GaN [P63mc], P on N's site at the I1 stacking fault on (0001), charge state 0 by r²SCAN (remark: not checked against measurements) => segregation energy at the site closest to the fault plane (negative = bound) -0.059 eV, change in fault energy per 1% of sites, estimated for a dilute random solid solution -1.3 mJ/m²
Ru-substituted RuAl(100) (Al-terminated, one Al → Ru, site depth 2.8 Å) by BEEF-vdW on rescaled rev-vdW-DF2 geometries (remark: the same calculation in rev-vdW-DF2 missed its lab check on pure metals; magnetic, but relaxed without spin; reference state: magnetic, but relaxed without spin) => E_segr from a like site at 5.8 Å depth to this site (negative if exothermic) 0.03 eV
SiC [F-43m], O on Si's site at the antiphase boundary on (110), after sliding sideways from the ideal structure, charge 0 by PBEsol on r2SCAN geometries (remark: not checked against measurements) => segregation energy at the site closest to the fault plane (negative = bound) -4.066 eV
Br_Si in CoSi(100) (Co/Si-terminated, site depth 0.6 Å), Br moves off-site on relaxation by RPBE on rescaled rev-vdW-DF2 geometries (remark: the same calculation in rev-vdW-DF2 missed its lab check on pure metals) => E_segr from a like site at 4.4 Å depth to this site (negative if exothermic) -4.43 eV
ZnSe [F-43m], Hg on Zn's site at the coherent twin boundary on (111), a rotation twin, charge 0 by PBEsol on r2SCAN geometries (remark: not checked against measurements) => segregation energy at the site closest to the fault plane (negative = bound) -0.013 eV
Ru [P63/mmc], Co on Ru's site at the top of the slip by 1/3[-12-10] on (10-10) by RPBE on r2SCAN geometries (remark: not checked against measurements; this method finds another magnetic state) => segregation energy at the site closest to the fault plane (negative = bound) 0.022 eV, segregation energy at the lowest-energy site near the fault (negative = bound) -0.143 eV
GaSb [F-43m], Si on Ga's site at the antiphase boundary on (110), charge state +1 by HSE06 on r2SCAN geometries (VASP) (remark: not checked against measurements) => segregation energy at the site closest to the fault plane (negative = bound) -0.213 eV
GaP [F-43m], interstitial Li at the antiphase boundary on (110), after sliding sideways from the ideal structure, charge +1 by HSE06 on r2SCAN geometries (VASP) (remark: not checked against measurements) => E_seg at the most favorable fault site, negative for attraction to the fault 0.139 eV, segregation energy at the lowest-energy site near the fault (negative = bound) -0.011 eV
Rh [Fm-3m], W on Rh's site at the coherent twin boundary on (111) by PBEsol on r2SCAN geometries (remark: not checked against measurements) => segregation energy at the site closest to the fault plane (negative = bound) -0.060 eV, segregation energy at the lowest-energy site near the fault (negative = bound) -0.098 eV
Ge [P63/mmc], Ti on Ge's site at the I3 (T2) stacking fault on (0001), charge state 0 by HSE06 on r2SCAN geometries (VASP) (remark: not checked against measurements) => segregation energy at the site closest to the fault plane (negative = bound) 0.081 eV, segregation energy at the lowest-energy site near the fault (negative = bound) 0.065 eV
W [Im-3m], Re on W's site at the coherent twin boundary on (112) by RPBE on r2SCAN geometries (remark: not checked against measurements) => segregation energy at the site closest to the fault plane (negative = bound) -0.153 eV, segregation energy at the lowest-energy site near the fault (negative = bound) -0.219 eV
Cu [Fm-3m], Rh on Cu's site at the extrinsic stacking fault on (111) by PBEsol on r2SCAN geometries (remark: not checked against measurements) => segregation energy at the site closest to the fault plane (negative = bound) 0.026 eV, segregation energy at the lowest-energy site near the fault (negative = bound) 0.010 eV